Compound  Method  Remark  Result
a-Si0.51Al0.27Ca0.22Ox  r2SCAN+rVV10  a learned potential made the glass  gravimetric density 2.727 g cm⁻³; Young's modulus E 82.7 GPa; average cation CN 4.50; average bond distance 1.892 angstrom; formation energy E_f -3.15 eV/atom
amorphous Ge46Si15Se34Te5  r2SCAN with HSE06's shift  a learned potential made the glass  refractive index n at λ = 1550 nm 3.773